Q: What does PBEsol give for In2GaZnAu4Eu2 (C222) (remark: without LO-TO splitting)?
A: The highest-frequency Γ mode without LO–TO splitting is 183 cm-1.

Task: estimate the PBEsol result for TiAg4Te4 (I-42m) (-1.5% isotropic strain within the (110) plane).
Answer: atomic volume 28 A^3/atom

Task: estimate the HSE06 result for CdAu2SiSeTe3 (Cm) (fixed Ag2CdSiSeTe3 cell).
Answer: calculated band-gap energy 0.4 eV

Q: What does r2SCAN give for Al4GaN5 (I4/m) (+1.5% uniaxial strain parallel to [001])?
A: The calculated band-gap energy is 4.0 eV.

Q: What does LDA give for SnCu2La2 (Cmmm)?
A: The atomic volume is 23 A^3/atom.

Q: What does PBEsol give for LuY2La3Sb3As3 (Cm)?
A: The bulk modulus K is 68 GPa.

Task: estimate the PBEsol+D3(BJ) result for Zn2CaSSe2 (I-4m2).
Answer: calculated lowest direct bandgap 1.779 eV

Task: estimate the r2SCAN result for ZrNa2K2S3Se (Cm) (remark: doubtful: the cells may differ in a second way, such as a distortion that only some of them made, so their differences needn't come from the stated change).
Answer: static dielectric constant ε_0 5

Task: estimate the HSE06 result for La2CoGaSb (P4/mmm).
Answer: near-Fermi-level density of states (DOS, window half-width ≈ 0.2 eV) 0.436 states/eV per atom

Q: What does BLYP give for SnMgTe2 (R-3m)?
A: The near-Fermi-level density of states (DOS, window half-width ≈ 0.2 eV) is 0.020 states/eV per atom.

Task: estimate the r2SCAN result for InCuScY (F-43m).
Answer: theoretical density 5.884 g/cm^3, ⟨d_NN⟩ 3.059 Å, unit cell dimension a 7.064 Å and Cu-site bond length averaged over the 8 nearest neighbours 3.059 Å

Q: What does HSE06 give for AlInMgO4 (R3m) (-1% uniaxial strain parallel to [0001])?
A: The calculated lowest direct bandgap is 4.568 eV.